crystal; case; method; remark; result
hydroxylated monoclinic ZrO2(-111), with 4.5 bridging OH per nm²; "reaction O-H* + MoO2Cl2 → O-MoO2Cl* + HCl at a full inhibitor layer of ethanol (bound by EtOH + OH* → C2H5O* + H2O; 4.5 per nm²), less one molecule per cell,, 1.33 nm² cell, gas at 10 Pa"; transition-state theory on ωB97M-V//r2SCAN+rVV10; "not checked against measurements; a higher saddle may lie on the way; an unconfirmed saddle; with estimated vibrations"; "Arrhenius activation energy E_a with the adsorbed state as initial state, T = 400 °C 0.42 eV; log10 of the rate constant from the adsorbed state in s⁻¹ at 400 °C 10.1; log10 of the probability of reaction per gas-surface collision at 400 °C 0.0"
amorphous Si₃N₄ with 4.3×10¹⁴ cm⁻² NH₂ and 4.3×10¹⁴ cm⁻² NH; "reaction C3H7Cl2Si* + H2O → C3H8Cl2OSi + H* at a full inhibitor layer of trichloro(propyl)silane (bound by Si(nPr)Cl3 + H* → SiC3H7Cl2* + HCl; 2.6 per nm²), A = 1.16 nm², P = 10 Pa"; transition-state theory on optB88-vdW//r2SCAN+rVV10; "r2SCAN+rVV10 missed its lab check on layers' densities and losses; a higher saddle may lie on the way; its edge-sharing tetrahedra may be unusually reactive; one patch of a glass that a learned potential made; the slab has a lower form"; "Arrhenius activation energy E_a with the adsorbed state as initial state, T = 250 °C 1.07 eV; log10 of the rate constant from the adsorbed state in s⁻¹ at 250 °C 0.8; log10 k_r (reverse reaction, k_r in s⁻¹) at 250 °C -1.6; log10 of the probability of reaction per gas-surface collision at 250 °C -11.8"
pristine W(110); "reaction Hf(NEtMe)4 → C12H31HfN4* + H* (by C-H scission; Hf(NEtMe)4 = tetrakis(ethylmethylamido)hafnium) at a full inhibitor layer of ethanol (bound by EtOH → C2H5O* + ½ H2; 6.7 per nm²), less one molecule per cell,, A = 1.48 nm², P = 10 Pa"; transition-state theory on optB88-vdW//r2SCAN+rVV10; "not checked against measurements; the reference layer relaxed to a lower form; with estimated vibrations"; "Arrhenius activation energy E_a with the adsorbed state as initial state, T = 250 °C 1.82 eV; log10 of the rate constant from the adsorbed state in s⁻¹ at 250 °C -8.1; log10 k_r (reverse reaction, k_r in s⁻¹) at 250 °C 4.0; log10 of the probability of reaction per gas-surface collision at 250 °C -19.4"
amorphous SiO₂ with 4.1×10¹⁴ OH/cm²; "reaction [C3H8Si]H* + RuO4 → [C3H8Si]ORuO2(OH)* at a full inhibitor layer of (dimethylamino)trimethylsilane (bound by SiMe3(NMe2) + H* → SiC3H9* + C2H7N; 2.8 per nm²), less one molecule per cell,, A = 1.45 nm², P = 10 Pa"; transition-state theory on r2SCAN+rVV10; "not checked against measurements; one patch of a glass that a learned potential made; the slab has a lower form; with estimated vibrations"; "Arrhenius activation energy E_a with the adsorbed state as initial state, T = 250 °C 1.22 eV; log10 of the frequency factor for reaction of the adsorbed molecule in s⁻¹ at 250 °C 11.6; log10 of the rate constant from the adsorbed state in s⁻¹ at 250 °C -0.2; log10 k_r (reverse reaction, k_r in s⁻¹) at 250 °C -2.2; log10 of the probability of reaction per gas-surface collision at 250 °C -11.9"
amorphous HfO₂ with 6.7 × 10¹⁴ F atoms/cm²; reaction SiMe3(NMe2) → SiMe3* + NMe2* (SiMe3(NMe2) = (dimethylamino)trimethylsilane), A = 1.19 nm², P = 10 Pa; transition-state theory on rev-vdW-DF2//r2SCAN+rVV10; "this method missed its lab check on sticking probabilities; a lower path may exist; one patch of a glass that a learned potential made; the slab has a lower form; with estimated vibrations"; "Arrhenius activation energy E_a with the adsorbed state as initial state, T = 250 °C 1.45 eV; log10 of the rate constant from the adsorbed state in s⁻¹ at 250 °C -1.5; log10 k_r (reverse reaction, k_r in s⁻¹) at 250 °C 1.6; log10 of forward reaction events per site per second at 250 °C, disregarding the reverse reaction -5.6"
bare TiN(100) slab; "reaction [C4H9S]* + RuO4 → [C4H9S]ORuO3* at a full inhibitor layer of butanethiol (bound by BuSH → C4H9S* + ½ H2; 5.6 per nm²), A = 1.78 nm², P = 10 Pa"; transition-state theory on rev-vdW-DF2//r2SCAN+rVV10; "not checked against measurements; from a constrained structure, not a true saddle; the reference layer relaxed to a lower form; the top may be a constrained point on the way into the layer; with estimated vibrations"; "Arrhenius activation energy E_a with the adsorbed state as initial state, T = 250 °C 1.33 eV; log10 of the rate constant from the adsorbed state in s⁻¹ at 250 °C -0.7; log10 of the probability of reaction per gas-surface collision at 250 °C -12.7"
amorphous Al2O3 with 7.2 OH per nm², carrying the product of O-H* + Ru(tmm)(CO)3 → O-Ru(CO)3(tmm·H)*; reaction Ru(CO)3(tmm·H)* + H2 → Ru(CO)2(tmm·H)(H2)* + CO, 1.11 nm² cell, gas at 10 Pa; transition-state theory on ωB97M-V//r2SCAN+rVV10; "not checked against measurements; a higher saddle may lie on the way; a lower path may exist; one patch of a glass that a learned potential made; the ligand could probably leave far faster unaided; the precursor's own reaction is doubtful; the saddle covers only part of the step; the saddle may be that of another motion; the slab has a lower form; with estimated vibrations"; "Arrhenius activation energy E_a with the adsorbed state as initial state, T = 250 °C 1.25 eV; log10 of the rate constant from the adsorbed state in s⁻¹ at 250 °C 2.3; log10 k_r (reverse reaction, k_r in s⁻¹) at 250 °C 8.5; log10 of the probability of reaction per gas-surface collision at 250 °C -10.4"
bare Cu(111); "reaction Hf(NEtMe)4 → C12H31HfN4* + H* (by C-H scission; Hf(NEtMe)4 = tetrakis(ethylmethylamido)hafnium) at a full inhibitor layer of ethanol (bound by EtOH → C2H5O* + ½ H2; 4.7 per nm²), less one molecule per cell,, 1.48 nm² cell, gas at 10 Pa"; transition-state theory on r2SCAN+rVV10; "not checked against measurements; with estimated vibrations"; "Arrhenius activation energy E_a with the adsorbed state as initial state, T = 250 °C 1.04 eV; log10 of the frequency factor for reaction of the adsorbed molecule in s⁻¹ at 250 °C 12.4; log10 of the rate constant from the adsorbed state in s⁻¹ at 250 °C 2.4; log10 of the probability of reaction per gas-surface collision at 250 °C -9.9"
pristine Ru(0001); "reaction SiMe2(nBu)(NMe2) → C8H20NSi* + H* (by C-H scission; SiMe2(nBu)(NMe2) = butyl(dimethylamino)dimethylsilane), A = 1.01 nm², P = 10 Pa"; transition-state theory on rev-vdW-DF2//r2SCAN+rVV10; "this method missed its lab check on sticking probabilities; crowded by its periodic images"; "Arrhenius activation energy E_a with the adsorbed state as initial state, T = 250 °C 0.20 eV; log10 of the rate constant from the adsorbed state in s⁻¹ at 250 °C 10.3; log10 k_r (reverse reaction, k_r in s⁻¹) at 250 °C 3.2; log10 of the probability of reaction per gas-surface collision at 250 °C 0.0"